Compound	Space group	Case	Theory	Remark	Result
TiC	Fm-3m	cleavage on the (110) plane, cut between atomic planes 1.53 Å apart, with Ti and C outermost on both sides	PBEsol on rescaled r2SCAN geometries	not checked against measurements	work of cleavage into two relaxed (1×1) surfaces 8.02 J/m²; unrelaxed work of separation (both surfaces combined) 8.57 J/m²; ideal cleavage strength (rigid separation, estimated at the opening where the r2SCAN stress peaks) 55.2 GPa
anatase (TiO₂)	-	complex of an Y atom occupying a Ti lattice site and interstitial H, charge 0, atom: Y with 6 O at 2.11 to 2.29 Å, part of the defect	HSE06 ΔSCF on r2SCAN geometries	such values missed their lab check, which had only other elements	ΔE_B(Y 3d) relative to Y_Ti (q = -1) 0.39 eV
beta-Si₃N₄	P6₃/m, No. 176	interstitial H, total magnetic moment 0 μB for q = +1 and 1 μB for q = 0, metastable configuration at q = +1	r²SCAN	a lower electronic state was found; one charge is never the lowest (negative U); one vibration describes it poorly; such values missed their lab check	HR factor, q = +1, starting at the q = 0 geometry 12; effective phonon energy ħΩ in charge state +1, along the +1/0 configuration coordinate 339 meV; effective phonon energy ħΩ in charge state 0, along the +1/0 configuration coordinate 65 meV
Ge(100)-(2×1), with one OH and one H on each dimer, and every OH on the same side of the row	-	reaction O-H* + ZrCl4 → O-ZrCl3* + HCl (first ligand exchange), 1.28 nm² cell	r2SCAN+rVV10	this method missed its lab check on barriers	transition-state energy relative to the adsorbed state 0.86 eV; transition state energy with respect to the isolated reactants -0.77 eV; reverse activation barrier measured from the adsorbed final state 0.08 eV; maximum uphill energy along the full pathway through desorption, from any state to any later one 0.94 eV
amorphous InGaZnO₄ cooled from the melt at 3 K/ps	-	Ga atom (neighbours O at 1.82, 1.82, 1.84 and 1.87 Å; nearest metal Zn at 2.99 Å), undefected host, quenched structure no. 5	LAK ΔSCF on r2SCAN geometries	not checked against measurements; a learned potential made the glass	Ga 2p BE shift vs. mean Ga BE of the defect-free film -0.54 eV
OH/H-terminated Si(100)-(2×1) (one of each per dimer, all OH on the same side of the dimer row)	-	surface O atom (bonded to Si, and to Hf of the adsorbate; 0.2 Å above the adsorbate-free surface's top heavy atom) beside reacted Hf(NEtMe)4 (turned into C12H33HfN4 (with H from the slab, on O)), coverage = 0.42/nm2	HSE06 ΔSCF on r2SCAN+rVV10 geometries	its lab check passed, but had no case like this; other products may be lower	O 1s binding energy (referenced to the vacuum level of the adsorbate-free surface, calibrated to one measured line) 534.61 eV
Mo(CH3NCH2)(N(CH3)2)3 adsorbed on Si-terminated hexagonal MoSi2(10-11)	-	-	optB88-vdW//rev-vdW-DF2	the same calculation in rev-vdW-DF2 missed its lab check; some starts fell apart, so it may be short-lived	formation energy relative to Mo(s), CH₄(g), NH₃(g) and H₂(g) 6.39 eV
perovskite-type CaHfO₃	-	monodomain Pnma phase, (110) film biaxially strained by +2%, pseudocubic setting with a ≤ b, fixed-strain response at 0 K	GGA-PBEsol	not checked against measurements	effective out-of-plane k value over ±1 MV/cm 26.5; field-induced polarization perpendicular to the film at 1 MV/cm 2.26 μC/cm2; stored energy density at an out-of-plane field of 1 MV/cm 1.12 J/cm³
RuCl(CO) adsorbed on Ru/Si-terminated CsCl-type RuSi(110)	-	-	RPBE//rev-vdW-DF2	the same calculation in rev-vdW-DF2 missed its lab check	formation energy relative to Ru(s), CH₄(g), H₂O(g), HCl(g) and H₂(g) 1.59 eV
ZnS	F4̄3m, No. 216	slip by 1/2[11̄0] on the (111) plane, shuffle set, free-electron concentration of 2×10²⁰ cm⁻³	LDA on r2SCAN geometries	not checked against measurements	γ_us (normal relaxation only) 971 mJ/m²
Sn segregated at the Σ5 (310)[001] symmetric tilt grain boundary in fcc Au	-	one segregated atom for every 0.54 nm² of boundary	r²SCAN	this method missed its lab check	solute binding energy at the most stable site relative to a substitutional site in bulk Au, negative if bound -0.59 eV
gas-phase reaction Hf(tBu)Cl3 → HfCl3 + tBu	-	-	ωB97M(2)//PBE0-D3(BJ)	not checked against measurements	bond dissociation enthalpy (BDE) at 298 K 287.8 kJ/mol
bixbyite In2O3	Ia-3	N on O's site next to a vacancy of In, in its lowest form at each charge	r²SCAN	not checked against measurements	ΔV_rel (q = +4, E_F = E_V) 13.1 Å³; V_rel (q = +4, E_F = CBM) 34.7 Å³; lowest (most negative or least positive) strain derivative of the formation energy among defect orientations, (001) biaxial tension, charge state +4, Fermi level at the valence band maximum -173 meV/%; maximum dE_f/dε over defect orientations for biaxial tensile strain in the (001) plane, q = +4, E_F at the VBM -87 meV/%; dE_f/dε for uniaxial stress ∥ [110] (ε > 0 in tension, q = +4, E_F = E_VBM, min. over orientations) -103 meV/%; max. dE_f/dε over orientations (uniaxial stress ∥ [110], tensile ε > 0, q = +4, E_F = E_VBM) 2 meV/%
amorphous SiO2 with 4.1 OH per nm²	-	reaction O-H* + Ru(tmm)(CO)3 → O-Ru(CO)3(tmm·H)* (Ru(tmm)(CO)3 = tricarbonyl(trimethylenemethane)ruthenium) at a full inhibitor layer of 1,3-dimethylimidazol-2-ylidene (bound by IMe + H* → C5H9N2*; 0.7 per nm²), 1.45 nm² cell	optB88-vdW//r2SCAN+rVV10	not checked against measurements; one patch of a glass that a learned potential made; the slab has a lower form	TS energy relative to separated reactants 0.39 eV; ΔE‡ (from the adsorbed state) 1.29 eV; increase in TS energy caused by the inhibitor, relative to the uninhibited surface, each at its best site 0.49 eV; reaction energy before product desorption, relative to the separated reactants -0.71 eV
aqueous conversion of [Cu(C7H4O3)(H2O)4] (octahedral, doublet, ligand bound by 1 carboxyl O and 1 phenolic O) to [Cu(C7H4O3)(H2O)2] (square planar, doublet, ligand bound by 1 carboxyl O and 1 phenolic O)	-	balanced by liquid water; ligand, in any protonation state: salicylate	ωB97M-V/SMD//B3LYP-D4 with no outer waters	not checked against measurements	standard-state Gibbs free energy change (25 °C) -0.4 kJ/mol
the reaction C6H6* → cyclo[CCHCHCHCHCH]* + H* on Si-terminated C54-TiSi2(111) precovered with 18.4 Si per nm²	-	1.36 nm² cell	optB88-vdW//rev-vdW-DF2	the same calculation in rev-vdW-DF2 missed its lab check on clean surfaces' barriers; the surface itself rearranges; the layer rearranges into a lower form than its reference; an adsorbed state may be short-lived; the layer is metastable; only an estimate, as no saddle converged	activation energy from the adsorbed reactant 0.61 eV; reverse barrier referenced to the products adsorbed separately 2.49 eV